[PET-OMat-S (machine-learned potential)] tetragonal Ge2 La1 Ni1 Ru1 in P4/nmm: lowest q = 0 optical phonon frequency ν_opt (minus sign if imaginary) = 76.89 1/cm
[TM] cubic Mn3 Pt1 in Pm3̄m, uud state: net magnetization = 0.3 Bohr magnetons per atom
[DFT-PBEsol] Hf2RhPd3 in P4mm: volume per atom = 16 Å³ per atom
[rSCAN] orthorhombic F5 H1 Hf1 K2 in Amm2, 16 GPa: calculated Eg^dir = 6.252 eV